Calculated properties

[vdW-DF-cx] ZnIn2 in Fm-3m, Sn substituting for In, 1 in 16 (remark: doubtful: it includes the strain energy of another functional's geometry): energy of substitution = 0.02 eV
[OFR2] δ-Al3Ni2, Ag dopant on a Ni site, 1 out of 12 (remark: doubtful: it includes the strain energy of another functional's geometry): energy of substitution = 1.63 eV
[HSE06] YRu2Ga2C in P4/mmm, Fe substituting for Ru, 1 in 8: energy of substitution = 1.73 eV
[PET-OMat-S (machine-learned potential)] Br5InSn2 in #69, Zn dopant on an In site, 1 out of 4 (remark: doubtful: the cell's symmetry or starting geometry may have kept it from a lower structure): energy of substitution = 1.79 eV
[r2SCAN+D3(BJ)-ATM] Bi3Se4 in #166, Zr dopant on a Bi site (site 2 of 2), 1 out of 12: energy of substitution = -1.86 eV
[r2SCAN+D3(BJ)] ClI2Zr in #38, Te dopant on an I site (site 2 of 3), 1 out of 16: energy of substitution = 0.60 eV
[r2SCAN] CaFeNiSi2 in #119, Zn dopant on a Fe site, 1 out of 5: energy of substitution = 0.17 eV
[r2SCAN] cubic Mg3N2, Sn dopant on a Mg site, 1 out of 24: energy of substitution = 3.69 eV
[r2SCAN+D3(BJ)-ATM] Ti2Sn in Cmcm, Sb substituting for Sn, 1 in 12: energy of substitution = -0.40 eV
[r2SCAN-L] Ba3Fe2O9Ru in #164, Os dopant on a Fe site, 1 out of 4 (remark: doubtful: it includes the strain energy of another functional's geometry): energy of substitution = 0.20 eV
[PET-OMat-S (machine-learned potential)] GaInPd2 in #123, Si dopant on an In site, 1 out of 8: energy of substitution = 0.74 eV
[LDA] Al2As2InSb in #6, Ga dopant on an In site (next to 3 As and 1 Sb), 1 out of 4 (remark: doubtful: it includes the strain energy of another functional's geometry): energy of substitution = -0.22 eV
[r2SCAN] GaAl4BP6 in P1, Cd substituting for Al (site 2 of 4), 1 in 8: energy of substitution = 2.07 eV
[rev-vdW-DF2] In2AlN3 in R3, As substituting for N (site 2 of 4), 1 in 24 (remark: doubtful: it includes the strain energy of another functional's geometry): energy of substitution = 2.85 eV
[PET-OMat-S (machine-learned potential)] Co2GeMn in #225, Y dopant on a Mn site, 1 out of 8: energy of substitution = 0.80 eV
[PBEsol] Cu2O5W in #12, S dopant on an O site (4-fold site), 1 out of 20 (remark: doubtful): energy of substitution = 1.05 eV
[r2SCAN+SOC] Cd3PbSe3Te in #25, I dopant on a Te site, 1 out of 4 (remark: doubtful: it includes the strain energy of another functional's geometry): energy of substitution = 0.80 eV
[TM] Ge3N4 in #141, Cu dopant on a Ge site (4-fold site), 1 out of 12 (remark: doubtful: it includes the strain energy of another functional's geometry): energy of substitution = 4.55 eV
[BEEF-vdW] Ag6SbSn in #123, Ga dopant on a Sn site, 1 out of 4 (remark: doubtful: it includes the strain energy of another functional's geometry): energy of substitution = 0.11 eV
[MACE-MPA-0 (machine-learned potential)] MgS5SeZn5 in #156, Te dopant on a Se site, 1 out of 4: energy of substitution = 0.87 eV
[MACE-MPA-0 (machine-learned potential)] Gd3InO6 in #148, Tl dopant on an In site (site 2 of 2), 1 out of 4: energy of substitution = 2.25 eV
[HSE06] In2Te3 in #8, Sb dopant on a Te site (3-fold site), 1 out of 21 (remark: doubtful: it includes the strain energy of another functional's geometry): energy of substitution = 1.25 eV
[r2SCAN+SOC] C3N2Zr5 in #12, Nb dopant on a Zr site (site 3 of 3), 1 out of 15 (remark: doubtful: it includes the strain energy of another functional's geometry): energy of substitution = 1.30 eV
[BEEF-vdW] KNaCu2Te2 in P-3m1, Bi substituting for Te, 1 in 8: energy of substitution = 1.70 eV
[N12] Ca2Zn2Bi3 in P-1, Pb substituting for Bi (next to 1 Bi, 6 Ca and 1 Zn), 1 in 12 (remark: doubtful: it includes the strain energy of another functional's geometry): energy of substitution = 0.40 eV
[rev-vdW-DF2] HgSe2Zn in #156, Ga dopant on a Zn site (site 4 of 4), 1 out of 12 (remark: doubtful: it includes the strain energy of another functional's geometry): energy of substitution = 0.83 eV
[r2SCAN+D3(BJ)-ATM] wurtzite-derived N3PZn2, Ge dopant on a P site, 1 out of 6: energy of substitution = 3.22 eV
[mBEEF] rocksalt AsIn in #225, N dopant on an As site, 1 out of 16 (remark: doubtful: it includes the strain energy of another functional's geometry): energy of substitution = 1.25 eV
[PBEsol] Ge2NiSi2Ti3 in #6, Mo dopant on a Ti site (6-fold site), 1 out of 12: energy of substitution = 0.70 eV
[PBEsol] La2O7Si2 in #1, N dopant on an O site (site 11 of 14), 1 out of 28: energy of substitution = 5.57 eV
[HSE06] SrB2S4 in Cc, Cl substituting for S (site 2 of 4), 1 in 24: energy of substitution = 1.64 eV
[SevenNet-l3i5 (machine-learned potential)] Ge7Sn5 in #143, In dopant on a Ge site (next to 4 Sn), 1 out of 21: energy of substitution = 0.35 eV